Computed values

When a free-standing (100) slab of tetragonal (P42/nmc) Hf0.5Zr0.5O2 with 8 cation layers (Miller indices referred to a 3.6 × 3.6 × 5.2 Å cell, alternating Hf and Zr planes, 1 HCl adsorbed per 37 Å² cell on each surface) is calculated with one-shot HSE06 on r2SCAN+rVV10 orbitals and geometries (remark: not checked against measurements), the E_surf (mean of both faces, relative to the crystal and free HCl at 0 K) is 0.43 J m-2, the formation energy relative to monoclinic P21/c bulk and gas-phase HCl at 0 K is 249.8 meV per cation and the energy of the parent bulk crystal relative to the bulk monoclinic (P21/c) phase is 125.5 meV per cation.